Simulation summary

According to PET-OMat-S (machine-learned potential), a neutral Si vacancy (site 5 of 6) in TiPt3Si6 (P3m1) (30-atom cell, from the pure elements) has a formation energy of 1.00 eV.

According to HSE06, a Cl5 Cs2 Tl3(010) slab (#12) (9.1 Å thick film) has a surface energy of 0.10 J/m2.

According to PBEsol, a neutral Al-on-P antisite defect (Al_P) (site 1 of 2) in Al3 As1 P2 (#156) (relative to the pure elements, supercell of 24 atoms) (remark: doubtful) has a formation energy of 3.90 eV.

According to PBEsol, Cu1 Fe2 Ti3 (#123) has a reflectance at 589 nm of 55.11 %, an extinction coefficient at 589 nm of 3.265 and a refractive index at 193 nm of 0.782.

According to r2SCAN, a magnesium titanate(001) slab (#2) (10.1 Å thick film) has a surface energy of 0.71 J/m2.

According to HISS, the (001) surface of LaO3 (Cmcm) (10.4 Å film) (remark: doubtful: the cell's symmetry or starting geometry may have kept it from a lower structure) has a density of states within about 0.2 eV of the Fermi level of 0.221 states/eV per atom.

According to SOGGA, Au3 Sn3 Sr1 (#59) has a density of states within about 0.4 eV of the Fermi level of 0.350 states/eV per atom.

According to PBEsol, substitutional Sc on the Ti site (Sc_Ti) (site 1 of 3) in C4 Ta3 Ti5 (#160) (1 of 20 replaced) has a density of states within about 0.4 eV of the Fermi level of 0.615 states/eV per atom.

At the SevenNet-l3i5 (machine-learned potential) level, a neutral P-on-Al antisite defect (P_Al) (site 1 of 6) in Al6 As1 P3 Sb2 (#156) (relative to the pure elements, supercell of 48 atoms) shows a formation energy of 0.96 eV.

According to LDA, the neutral Mn self-interstitial (Mn_i) in Au14 Ge1 Mn1 (#38) (32-atom simulation cell) has a density of states within about 0.4 eV of the Fermi level of 0.384 states/eV per atom, a spin polarisation near the Fermi level of -17.25 %, a net spin moment of the cell of 11.83 μB and a largest spin moment on one atom of 4.043 μB.

At the HSE06 level, Pb4Sn2STe5 (P3m1) shows a calculated widest gap near the Fermi level of 0.924 eV and a calculated gap between filled and empty levels of 0.924 eV.

According to HSEsol+SOC, Br6 Cs1 Pb1 Tl1 (#149) has a calculated smallest direct gap of 2.374 eV.